Task: estimate the ωB97X-D3(BJ) result for the product adduct in the gas-phase ligand-exchange reaction of TiBr4 with Zn(C2H5)2 to give Ti(C2H5)Br3 and Zn(C2H5)Br (singlet).
Answer: d(Zn–Br) for the bond formed by the reaction 2.42 angstrom and MBO(Zn–Br) for the bond formed during the reaction 0.57

Task: estimate the PBE0-D3(BJ) result for gaseous ZnBr2.
Answer: Zn-Br bond distance, center to ligand 2.203 angstrom, IAO charge on the central Zn 1.27 e and net Bader charge on the Zn center 0.97 e